{"formula": "Ba₃OsRu₂Rh₃P₆", "sg": "F222", "xc": "r2SCAN+SOC", "volume per atom [Å3/atom]": 20}
{"formula": "Ag₄Al₃ intermetallic", "sg": "Cm", "case": "(010) surface, 4.4 Å film", "xc": "vdW-DF-cx", "work function [eV]": 4.3}
{"formula": "KFeSSe", "sg": "P2", "case": "neutral S vacancy, 32-atom cell", "xc": "r2SCAN+rVV10", "total spin moment per cell [μ_B]": 0.000, "largest atomic spin magnetic moment [μ_B]": 3.380}
{"formula": "iridium cobalt silicide (Ir₃CoSi₂)", "sg": "Pmc2₁", "case": "neutral Ir vacancy (V_Ir) (next to 8 Ir and 5 Si), 24-atom cell", "xc": "r²SCAN", "density of states within about 0.4 eV of the Fermi energy [states/eV per atom]": 0.529, "spin polarization near the Fermi level [%]": -13.90, "total spin moment per cell [μ_B]": 6.082, "largest atomic spin magnetic moment [μ_B]": 1.618}
{"formula": "In₂HfSiO₇", "sg": "Cm", "case": "(010) surface, 8.8 Å film", "xc": "r²SCAN", "electron affinity (EA) [eV]": 4.0}
{"formula": "barium calcium bromide (BaCa₂Br₆)", "sg": "P3̄1m", "case": "(112̄0) surface, 7.4 Å film", "xc": "r2SCAN+D3(BJ)+SOC", "remark": "doubtful: it includes the strain energy of another functional's geometry", "surface energy per unit area [J/m2]": 0.3}
{"formula": "Zr₂Nb₂CN", "sg": "P4mm", "xc": "r2SCAN+SOC", "enthalpy of formation [eV atom⁻¹]": -0.7}
{"formula": "BaMnGa3", "sg": "P4/mmm", "case": "Al substituting for Ga, 1 in 18", "xc": "HSE06", "calculated electronic gap between occupied and empty levels [eV]": 0.000}
{"formula": "magnesium iridium germanide (MgIrGe)", "sg": "P4/nmm", "case": "(001) surface, 12.3 Å film", "xc": "PBEsol", "work function [eV]": 3.5}
{"formula": "Hf4NiGe4", "sg": "C2/m", "case": "Zr substituting for Hf (14-fold site), 1 in 12", "xc": "r²SCAN", "ΔE_sub [eV]": -0.3}
{"formula": "Pb2Cd2SnSe5", "sg": "C2/m", "case": "neutral H interstitial, 30-atom cell, from the pure elements", "xc": "PBEsol", "formation energy E_f [eV]": 1.3}
{"formula": "beryllium zinc selenide (BeZnSe₂)", "sg": "P4̄m2", "case": "neutral interstitial Be (Beᵢ), 32-atom cell, from the pure elements", "xc": "SevenNet-l3i5 (machine-learned potential)", "formation energy E_f [eV]": 1.3}
{"formula": "Mg8Si3Ge", "sg": "Pm-3m", "xc": "r²SCAN", "volumetric mass density [g/cm3]": 2.296, "mean NN distance [Å]": 2.742, "lattice parameter a [Å]": 6.334, "mean interatomic distance between germanium and its 8 nearest neighbouring atoms [Å]": 2.747, "mean interatomic distance between silicon and its 8 nearest neighbouring atoms [Å]": 2.741}
{"formula": "tetragonal FeSi₂", "case": "Ge on the Si site (Ge_Si), 1 in 16", "xc": "PBEsol", "ΔE_sub [eV]": 0.7}
{"formula": "strontium copper cobalt fluoride (SrCuCo₂F₈)", "sg": "Cmmm", "case": "(010) surface, 3.6 Å film", "xc": "HSE06", "net spin moment [μB per atom]": 0.6}
{"formula": "Hf₂VZn intermetallic", "sg": "P4/mmm", "case": "neutral Zn antisite on the vanadium site (Zn_V), 32-atom cell", "xc": "PBEsol", "remark": "doubtful", "density of states within about 0.4 eV of the Fermi energy [states/eV per atom]": 1.206, "spin polarization near the Fermi level [%]": -1.97, "total spin moment per cell [μ_B]": 1.747, "largest atomic spin magnetic moment [μ_B]": 0.911}
{"formula": "V₁₁Co intermetallic", "sg": "Immm", "xc": "PET-OMat-S (machine-learned potential)", "remark": "without LO-TO splitting", "top zone-centre optical mode [cm^-1]": 284}
{"formula": "GaAl3As3Sb", "sg": "P3m1", "case": "(11-20) surface, 10.2 Å film", "xc": "MS-PBEl", "calculated bandgap energy [eV]": 1.3}
{"formula": "Rb2SrZn2Se2S2", "sg": "Cm", "xc": "HLE16", "electron effective mass m* [m_0]": 0.45}
{"formula": "strontium magnesium silicide (Sr₂Mg₅Si₃)", "sg": "P4mm", "case": "neutral Si antisite on the Mg site (Si_Mg) (8-fold site), 30-atom cell", "xc": "r²SCAN", "density of states within about 0.4 eV of the Fermi energy [states/eV per atom]": 0.236}
{"formula": "Sc₃RhGa₂ intermetallic", "sg": "P4/mmm", "case": "neutral Sc antisite on the Rh site (Sc_Rh), 24-atom cell", "xc": "r²SCAN", "density of states within about 0.4 eV of the Fermi energy [states/eV per atom]": 0.610}
{"formula": "LaN2", "sg": "C2/c", "xc": "MACE-MPA-0 (machine-learned potential)", "minimum optical phonon frequency ω_min at the Γ point (imaginary modes negative) [cm^-1]": 77.44}
{"formula": "TaRuRhGa intermetallic", "sg": "I4̄m2", "xc": "HISS", "density of states within about 0.4 eV of the Fermi energy [states/eV per atom]": 0.203}
{"formula": "CaPd₂Zn₂ intermetallic", "sg": "P4/mbm", "case": "Pt on the Pd site (Pt_Pd), 1 in 12", "xc": "r2SCAN+SOC", "remark": "doubtful: it includes the strain energy of another functional's geometry", "ΔE_sub [eV]": -0.4}
{"formula": "Mn₃Co₄Pt intermetallic", "sg": "P4̄m2", "case": "Ga on the Co site (Ga_Co) (site 3 of 3), 1 in 16", "xc": "r²SCAN", "remark": "doubtful: the run may have ended in a false, metastable or unconverged electronic or spin state", "ΔE_sub [eV]": -0.5}
{"formula": "K₂ZnSi₂O₆", "sg": "C222₁", "case": "N on the O site (N_O) (site 1 of 4), 1 in 24", "xc": "PBEsol", "total spin moment per cell [μ_B]": 1, "largest atomic spin magnetic moment [μ_B]": 0.484}
{"formula": "DySI", "sg": "Pmmn", "case": "two-dimensional (2D) nanosheet, 2 layers", "xc": "rVV10", "remark": "not the ground state; doubtful: the cells may be in different spin or electronic states, so their differences needn't come from the stated change", "cleavage energy E_cl [J/m2]": 0.2}
{"formula": "cesium tin antimonide (CsSnSb)", "sg": "P6₃mc", "case": "(112̄0) surface, 6.7 Å film", "xc": "HSE12s", "ionization potential [eV]": 3.1}
{"formula": "In₂AlAs₂Sb", "sg": "I4̄m2", "xc": "SCAN+rVV10", "calculated minimum vertical band gap [eV]": 0.196}
{"formula": "lead aluminum tin oxide (PbAl₂SnO₆)", "sg": "Amm2", "xc": "MACE-MPA-0 (machine-learned potential)", "volume per atom [Å3/atom]": 12}
{"formula": "Hf3Ti2Ge3", "sg": "P63/mcm", "case": "neutral Ti vacancy, 32-atom cell, from the pure elements", "xc": "r²SCAN", "formation energy E_f [eV]": 2.6}
{"formula": "tin lanthanum lead oxide (SnLa₂PbO₆)", "sg": "R3", "xc": "PBEsol", "volumetric mass density [g/cm3]": 7.136, "mean NN distance [Å]": 2.168, "lattice parameter a [Å]": 5.882, "lattice constant c [Å]": 32.61, "mean interatomic distance between lanthanum and its 3 nearest neighbouring atoms [Å]": 2.390}